Ba2AgSb [Fm-3m], -0.5% biaxial strain in the (110) plane / MACE-MPA-0 (machine-learned potential) / E(ε) − E(0) 0.302 meV per atom / average of the two in-plane principal stresses (tension taken as positive) -0.259 GPa